Calculations on Cr1 Fe1 H1 [Pmma] with optB88-vdW yield an electronic density of states near the Fermi level (within about 0.2 eV) of 0.814 states/eV per atom.